Computed values

formula  symmetry  method  computed least direct gap [eV]
monoclinic VHfCa$_2$O$_6$  P2$_1$/c, monoclinic  r2SCAN+U  1.03
orthorhombic AuCsBrCl$_2$  Imm2, orthorhombic  r2SCAN+rVV10  0.53